When Zr2CO (#166) (-0.5% uniaxial strain along [0001]) is calculated with AM05, the calculated bandgap energy is 0.0 eV. We ran evGW@r²SCAN on BaSiP2O8 (#12) (at 3 GPa) and found that its calculated bandgap energy is 9.0 eV.